First-principles data

Sr2GeSe4 (Ama2), Li on Sr's site, site 4b at 0.25 0.19 0.45, in the growth that favours it most | r2SCAN+rVV10 with HSE06 band edges (remark: further charges may be stable) | formation energy for E_F in the middle of the band gap: 0.24 eV